Computed values

We ran HSE06 on a Ge dangling bond (backed by two Si and one Ge) with added H near the interface of SiO2 on relaxed Si0.75Ge0.25(001) (0.9 angstroms inside the Si₀.₇₅Ge₀.₂₅ from interface 1) (remark: one site in one model; a lower structure may be missing; this method missed its lab check) and found that its binding energy (positive if bound) relative to interstitial H 8.6 Å into the Si0.75Ge0.25 (Fermi level at the VBM of Si0.75Ge0.25) is 2.02 eV, its binding energy (positive if bound) relative to interstitial H 8.6 Å into the Si0.75Ge0.25 (Fermi level at mid-gap of Si0.75Ge0.25) is 2.50 eV and its binding energy (positive if bound) relative to interstitial H 8.6 Å into the Si0.75Ge0.25 (Fermi level at the CBM of Si0.75Ge0.25) is 1.53 eV. We ran HSE06 on Zr-doped polar orthorhombic HfO₂ (Pca2₁) with Zr on 25% of cation sites (cell and ions relaxed to zero stress, single Hf₂₄Zr₈O₆₄ SQS cell) and found that its lattice constant a is 5.250 Å, its lattice constant b is 5.040 Å and its lattice constant c is 5.067 Å. When the reaction Sc(Me-amd)3(g) + 3/2 [AlH(CH3)2]2(g) → Al3Sc(s) + 3 CH3CHNCH3(g) + 3/2 C2H4(g) + 3 HCN(g) + 3 H2(g) + 3 CH4(g) (Me-amd: N,N'-dimethylacetamidinate) is calculated with ωB97M-V with measured sublimation enthalpies and rev-vdW-DF2's formation energy of the solid (remark: this method missed its lab check), the reaction enthalpy at 298 K is 8.05 eV. We ran ωB97M-V//ωB97X-D3(BJ) on the gas-phase dissociation CClBr⁻ → CCl⁻ + Br (remark: not checked against measurements) and found that its dissociation energy at 0 K is 3.11 eV. When the aqueous cleavage of the Si-O bond of Si-OH at a corner of the cube Si8O12, whose other corners bear H (a cluster model of SiO2) by HF2⁻ (3 additional explicit water molecules, 1 M etchant, associative mechanism) is calculated with r²SCAN-D4/SMD//B3LYP-D4 (remark: this method missed its lab check; in ωB97M-V/SMD it lies below a neighboring minimum, so is no barrier from that side), the Gibbs energy of the first transition state relative to the separated reactants (Si-F forms and H transfer, 25 °C) is 2.6 kJ/mol. When a C atom (bonded to H, 2 C and Mg; one of 6 alike) of intact adsorbed MgCp2 on amorphous SiO₂ surface at a coverage of 4.1 OH per nm² (surface coverage 0.69 nm⁻²) is calculated with r²SCAN ΔSCF on r²SCAN+rVV10 geometries (remark: its lab check passed, but had no case like this; one small patch, and a learned potential made the glass; the surface is metastable, as it has a lower form; partly dissociated, with a bond stretched by over 18%), the core-level C 1s binding energy (from the vacuum level of the adsorbate-free surface, calibrated to one measured line) is 288.81 eV. We ran ωB97M-V//ωB97X-D3(BJ) on the gas-phase ion-pair formation e⁻ + SiCl3I → SiCl3⁺ + I⁻ + e⁻ (remark: not checked against measurements) and found that its thermochemical threshold energy at 0 K is 7.90 eV. When an adlayer of atomic O on Al-terminated Al3Ti(110) (1.4 nm² cell) is calculated with r²SCAN+rVV10//rev-vdW-DF2 (remark: not checked against measurements; lies above a mixture of thinner and denser layers in rev-vdW-DF2; may be too high, as it was run without spin), the mean formation energy per adsorbate (2.1 per nm², against O2(g)) is -4.42 eV, the mean formation energy per adsorbate (4.3 per nm², against O2(g)) is -4.34 eV and the mean formation energy per adsorbate (6.4 per nm², against O2(g)) is -4.34 eV. When L12-ordered CuAu₃ (r2SCAN-optimized geometry) is calculated with r²SCAN + SOC + Boltzmann transport with a constant relaxation time (remark: the same calculation in r2SCAN missed its lab check on Hall coefficients for a constant mean free path), the ordinary weak-field Hall coefficient at 295 K (negative if electron-like) is -0.407 ×10⁻¹⁰ m³/C. We ran LAK on r²SCAN geometries on an In atom (bonded to 5 O; 3.83 Å from the defect) at an O vacancy holding one H (charge +1; as H on metal; the missing O was bonded to 1 In and 2 Zn; nearest metals Zn at 1.9 Å, In at 2.0 Å, Zn at 2.0 Å, In at 3.2 Å and Zn at 3.3 Å) in amorphous ternary oxide containing indium and zinc in a mole ratio of 1 to 2 (remark: such values missed their lab check, which had only other elements; a learned potential made the glass) and found that its quadrupole coupling C_Q of ¹¹⁵In is -193 MHz. When MgCuSn [F-43m] ((110) top surface, current along [1-10], single crystal with fully diffuse surfaces) is calculated with r²SCAN + a Boltzmann size-effect model (remark: not checked against measurements; its bulk resistivity comes from a calculation that missed its lab check), the square-wire resistivity at 295 K (5 nm wide) is 28.3 μΩ cm, the square-wire resistivity at 295 K (10 nm wide) is 16.8 μΩ cm and the square-wire resistivity at 295 K (20 nm wide) is 11.1 μΩ cm. When SiCl₂I₂* → SiClI₂* + Cl* on the Si-terminated C54-TiSi₂(111) surface is calculated with harmonic transition-state theory on rev-vdW-DF2 (remark: this method missed its lab check on barriers), the log10 of the forward rate constant in s⁻¹ (200 °C) is 5.0, the log10 of the forward rate constant in s⁻¹ (300 °C) is 6.3, the log10 of the forward rate constant in s⁻¹ (400 °C) is 7.2, the log10 of the backward rate constant in s⁻¹ (300 °C, per site at unit coverages) is -2.1 and the log10 of the reaction probability per collision from the gas (300 °C) is -5.9. We ran RPBE on r²SCAN geometries on one impact of a neutral 5 eV Ar atom on (0001) plane of graphite (incidence angle 45° from the surface normal, impact parameters 1.26 and 0.43 Å to two top-layer C atoms, slab at 0 K, at peak force on the projectile) (remark: not checked against measurements; one trajectory, not a mean) and found that its potential energy (relative to the slab at rest and the projectile far away) is 1.99 eV. When a Ga atom (bonded to 3 O and 1 H; to 4 O without the defect; 1.72 Å from the defect) at an O vacancy holding two H (charge +2; as one H on metal and a hydroxyl; the missing O was bonded to 1 In and 2 Ga; nearest metals Ga at 1.8 Å, Ga at 1.9 Å, In at 2.4 Å, Ga at 3.4 Å and In at 3.8 Å) in amorphous In-Ga oxide (In:Ga = 1:1) is calculated with r2SCAN (remark: not checked against measurements; a learned potential made the glass; without the cell's charged background, about 0.2 eV higher per unit of positive charge; with the core hole its sign may differ), the initial-state Ga 1s binding-energy shift (relative to its element's mean in the defect-free film) is 1.07 eV and the initial-state Ga 1s binding-energy shift (relative to the same atom without the defect) is 0.83 eV. When the substitutional Mg-S pair (both on Cu sites) in copper [No. 225] (supercell size: 108 sites) is calculated with PBEsol on rescaled r²SCAN geometries (remark: the same calculation in r2SCAN missed its lab check on indium's pairs in Cu and Ag), the binding energy (of the most stable configuration found, positive if they attract) is 0.169 eV. When a C atom (bonded to 3 H and N; one of 4 alike) of intact adsorbed Zr(NEtMe)4 on clean α-Al₂O₃(0001) (surface coverage 0.73 nm⁻²) is calculated with r²SCAN ΔSCF on r²SCAN+rVV10 geometries (remark: its lab check passed, but had no case like this), the core-level C 1s binding energy (from the vacuum level of the adsorbate-free surface, calibrated to one measured line) is 290.49 eV. We ran HSE06 on r²SCAN geometries on an O atom (neighbours Ga at 1.96 Å (which has 5 O), Ga at 1.97 Å (5 O), In at 2.21 Å (4 O), In at 2.28 Å (6 O); 3.82 Å from the defect) at an O vacancy holding one H (charge 0; as H on metal; the missing O was bonded to 1 In, 1 Ga and 1 Zn; nearest metals Ga at 1.9 Å, In at 2.0 Å, Zn at 2.3 Å, In at 2.8 Å and Ga at 3.0 Å) in amorphous In-Ga-Zn-O (In:Ga:Zn = 3:2:1) (remark: a learned potential made the glass; it may ionize in a larger cell; this form is never the stable one in HSE06) and found that its net s spin on the atom (in its PAW sphere) is 0.008 electrons and its net p spin on the atom (in its PAW sphere) is 0.050 electrons. We ran r2SCAN on calcium difluoride [No. 225] (fluorite structure, (111)[112̄] shear, other stress components relaxed) (remark: not checked against measurements; in r2SCAN an instability sets in before the peak) and found that its engineering shear strain at the peak stress is 24.5 %. When missing O atom with 2 H atoms added, near the boundary of amorphous HfO₂ on amorphous In₃GaZn₂O₈ (0.0 angstroms inside the HfO₂ (amorphous) from interface 2) is calculated with HSE06 (remark: one site in one model; includes a wider rearrangement of the stack; not checked against measurements), the binding energy (positive if bound) relative to 2 free H atoms (charge 0 before and after) is 4.37 eV. When MoF₅ + Al(CH₃)₂Cl → MoClF₄ + Al(CH₃)₂F (gas-phase ligand exchange) is calculated with ωB97X-D3(BJ), the Mo-F distance (reacting bond in the first reactant) is 1.81 Å, the Mo-F Mayer bond order (reacting bond in the first reactant) is 0.96, the Hirshfeld charge on the Mo in the first reactant is 1.08 e, the Al-Cl distance (reacting bond in the second reactant) is 2.11 Å, the Al-Cl Mayer bond order (reacting bond in the second reactant) is 1.14 and the Hirshfeld charge on the Al in the second reactant is 0.58 e. We ran DD-PBE0 on HSE06 geometries on a Hf self-interstitial in monoclinic hafnium dioxide (charge +3, spin 1/2, about C1 symmetry, nucleus: O with 4 Hf at 2.04 to 2.22 Å, 2.04 Å from the atom with the most spin) and found that its isotropic ¹⁷O hyperfine coupling a is -0.37 MHz, its axial ¹⁷O hyperfine coupling b (A∥ = a + 2b) is -3.96 MHz and its net spin on the atom (in its Voronoi cell) is 0.032 electrons. When the reaction SiH2Cl2(g) → SiHCl2* + H* (dissociative adsorption; SiHCl2 goes to the Si adatom and H to the Si rest atom) at an adatom and the nearest rest atom (bare Si and bare Si) on clean Si(111)-2×2 with adatoms (1.54 nm² cell) is calculated with r²SCAN+rVV10, the zero-point correction to the activation barrier (from the adsorbed state) is -0.10 eV, the zero-point correction to the transition-state energy (relative to the separated reactants) is -0.09 eV, the zero-point correction to the adsorption energy before reaction is 0.01 eV and the zero-point correction to the reaction energy (from the separated reactants to the product) is 0.03 eV. We ran LDA on perovskite-type PbTiO₃ (biaxially strained (001) film, ε = +1%, Amm2 structure, pseudocubic axes apc ≤ bpc) (remark: not checked against measurements) and found that its lattice constant a is 3.962 Å, its lattice constant b is 3.962 Å, its lattice constant c is 3.843 Å, its volume per formula unit is 60.32 Å³ and its mean bond angle at the anions that join octahedra is 167.7 degrees. When a bilayer of α-In2Se3-type In2S3 (fourfold side up) on α-In2Se3-type In2S3 (fourfold side down) in AbBcA BaCcB stacking (sites lettered from the bottom, anions in capitals) is calculated with LDA (remark: not checked against measurements; a layer's own planes slip at some shifts, so it may keep its form only by symmetry), the interlayer spacing between the facing atomic planes is 2.765 Å, the electrostatic potential step (vacuum above minus below) is 17.6 mV, the interlayer shear mode of rigid layers is 16.4 cm-1, the interlayer breathing mode of rigid layers is 26.9 cm-1 and the mean electrostatic potential at the upper layer's atoms minus the lower's is 17.3 mV. When the aqueous cleavage of the B-N bond of B(OH)2-NHB(NH2)2 (a cluster model of boron nitride) by F⁻ (3 additional explicit water molecules, 1 M etchant, associative mechanism) is calculated with ωB97M-V/C-PCM//B3LYP-D4 (remark: this method missed its lab check), the Gibbs energy of the reactant complex relative to the separated reactants (25 °C) is 19.2 kJ/mol, the Gibbs energy of the first transition state relative to the separated reactants (B-F forms, 25 °C) is 70.9 kJ/mol, the Gibbs energy of the first intermediate relative to the separated reactants (adduct, 25 °C) is 50.8 kJ/mol, the Gibbs energy of the second transition state relative to the separated reactants (H transfer, 25 °C) is 68.8 kJ/mol, the Gibbs energy of the second intermediate relative to the separated reactants (adduct, 25 °C) is 63.2 kJ/mol and the Gibbs energy of the third transition state relative to the separated reactants (H transfer, 25 °C) is 75.9 kJ/mol. When the reaction Hf(NMe2)3* → Hf(NMe2)2* + NMe2* (further dissociation; following Hf(NMe2)4 → Hf(NMe2)3* + NMe2*; the grafted Hf is bonded to one N of the surface) on clean TiN(100) (A = 1.16 nm² per surface cell) is calculated with transition-state theory on rev-vdW-DF2//r²SCAN+rVV10 (remark: not checked against measurements; its electronic state is in doubt), the log10 of the rate constant of crossing the barrier in s⁻¹ (100 °C) is -9.5, the log10 of the rate constant of crossing the barrier in s⁻¹ (200 °C) is -4.7, the log10 of the rate constant of crossing the barrier in s⁻¹ (300 °C) is -1.6 and the log10 of the rate constant of crossing the barrier in s⁻¹ (400 °C) is 0.6. When a single W adatom on Ru(0001) with Al in a quarter of its top layer is calculated with r²SCAN+rVV10 (remark: not checked against measurements; the slab's magnetism may be an artefact; the added element's arrangement is assumed), the hopping diffusion barrier in the easiest direction is 1.597 eV. We ran r²SCAN + T-matrix and Boltzmann transport on Cr on Si's site in β-Si3N4 [P63/m] (neutral, 2 unpaired electrons, 1e20 defects/cm³) (remark: this method missed its lab check; leaves out scattering by the defect's spin or reorientation; this method makes the pure crystal's conductivity far too high) and found that its mean phonon-defect scattering rate (2 THz) is 0.52 ns⁻¹, its mean phonon-defect scattering rate (3 THz) is 7.0 ns⁻¹, its mean phonon-defect scattering rate (4 THz) is 18 ns⁻¹, its mean phonon-defect scattering rate (6 THz) is 160 ns⁻¹, its mean phonon-defect scattering rate (8 THz) is 130 ns⁻¹ and its mean phonon-defect scattering rate (12 THz) is 100 ns⁻¹. We ran HSE06 on Pt on Ga's site in InGaZnO4 [P2/m] (with its cations ordered, net spin 1 μB at charge 0 and 0 μB at charge -1) and found that its mass-weighted displacement ΔQ between the charge states (0/-1) is 3.54 amu^½ Å and its largest displacement of an atom between the charge states (0/-1) is 0.34 Å. We ran PBE0-D3(BJ)//ωB97X-D3(BJ) on the gas-phase dissociative electron attachment e⁻ + TiCp2 → TiCp⁻ + Cp (remark: not checked against measurements; a ground state's spin is unsure) and found that its thermochemical threshold energy at 0 K is 4.40 eV. We ran r²SCAN+rVV10 on the (011) surface of monoclinic (P21/c) Hf0.5Zr0.5O2 (with water at a chemical potential of -1.5 eV from a free molecule's energy at 0 K, lowest termination found) (remark: not checked against measurements) and found that its water coverage is 2.7 H2O per nm². We ran r²SCAN+rVV10//rev-vdW-DF2 on surface-bound PH₂ on PtSi (011) in the b < a < c axis setting, Si-terminated (remark: the same calculation in rev-vdW-DF2 missed its lab check) and found that its formation energy (against PH3(g) and H2(g)) is -1.18 eV.